Computed values

Within CAM-B3LYP, Tl2LiAgBr2Cl2 (space group Pmm2) is found to have an onset of strong absorption (10 per μm) of 6.829 eV, a reflectance at 589 nm of 9.726 %, a refractive index at 589 nm of 1.906, an extinction coefficient at 589 nm of 0.000, a refractive index at 193 nm of 2.441 and an extinction coefficient at 193 nm of 0.018. BaCdPCl (space group No. 160) was studied in DFT-PBEsol, where its volume equals 29.0 Å³ per atom.